VTaO4 [I41md, No. 109]
functional: r²SCAN
shear modulus of elasticity: 108 GPa
Young's modulus (Y): 280 GPa

La4CuAl3O12 [R-3c]
functional: r²SCAN
shear modulus of elasticity: 88 GPa
Young's modulus (Y): 230 GPa

GaPdLa2 [Imma, No. 74]
functional: r²SCAN
shear modulus of elasticity: 23 GPa
Young's modulus (Y): 60 GPa

Ba2HfO4 [I4/mmm]
functional: r2SCAN+rVV10
shear modulus of elasticity: 63 GPa
Young's modulus (Y): 162 GPa

A-type Y2O3
functional: r²SCAN
shear modulus of elasticity: 52 GPa
Young's modulus (Y): 140 GPa
measured: Y2O3 (Ia-3): shear modulus 65 GPa, Young's modulus 180 GPa (ceramic, 298 K)

Au17Ag9Sb [Imm2, No. 44]
functional: r²SCAN
shear modulus of elasticity: 27 GPa
Young's modulus (Y): 76 GPa

VAl3O6 [R-3, No. 148]
functional: r²SCAN
shear modulus of elasticity: 149 GPa
Young's modulus (Y): 372 GPa

Ga3Co4Ni4O16 [P-4m2, No. 115]
functional: r²SCAN
shear modulus of elasticity: 74 GPa
Young's modulus (Y): 197 GPa